DFT results

compound & symmetry & system & functional & computed band-gap energy [eV] \\
\hline
La2AlFeO6 & Fm-3m, cubic & 1:1 superlattice & LDA & 0.00 \\